DFT results

Formula, System, Theory, Remark, Result
N occupying the oxygen site in a-InGaZnO4, "first shell of the O site before the defect is introduced: Ga at 2.02 Å, In at 2.11, 2.16 and 2.29 Å", r2SCAN meta-GGA, "a learned potential made the glass; not checked against measurements, and a related check on crystals missed; a single hole may be bound too weakly; one site in one model; includes a lasting rearrangement of the glass", effective electron–electron correlation energy U -0.16 eV
interstitial C near the interface of SiO2 on the polar faces of 4H-SiC, "4.2 Å into the 4H-SiC from interface 1, the Si face, (0001), of 4H-SiC against SiO2, bonded to 1 C + 2 Si at charge +2, bonded to 1 C + 3 Si at charge -2", r2SCAN meta-GGA, one site in one model; a lower state of another sort isn't counted; the same calculation in HSE06 missed its lab check, defect effective U parameter centered on charge state +1 0.75 eV